Calculated properties

PBE+U run on VOCl [Pmmn], sheet, 2 layers finished: magnetic moment = 0.7 μB/atom
vdW-DF-cx run on Ti3Co2NiSiGe2 [Pm] (remark: doubtful: it includes the strain energy of another functional's geometry) finished: formation energy = -0.7 eV/atom
PBEsol run on BeZnSnGeP4 [I-4], (100) surface, 5.4 Å film finished: mean distance to the nearest neighbour = 2.246 Å, distance between the film's outermost nuclei = 5.206 Å, shortest distance between two atoms = 2.118 Å
LDA run on monoclinic In6Ga6P9SbAs2 [Pm, #6] (remark: doubtful) finished: hole mass (harmonic mean over directions) = 0.090 m_e
AM05 run on hexagonal BN [P-6m2, #187], 2D slab, 1 layer thick finished: ionization potential = 5.9 eV
PBE run on Cd3ZnSeTe3 [R3m], Ga substituting for Cd (site 3 of 3), 1 in 12 finished: lattice constant a = 4.515 Å, lattice constant c = 44.32 Å, mean distance from the doped site to its 4 nearest neighbours = 2.764 Å, change in volume per atom = 0.068 %
AM05 run on cubic SrSi2 [P4132, #213], Ba_Sr center, 25% Ba substitution finished: computed gap between filled and empty levels = 0.000 eV
HSE06@PBE run on PbSnBr4 [C2/m], sheet, 2 layers finished: ionization potential = 7.0 eV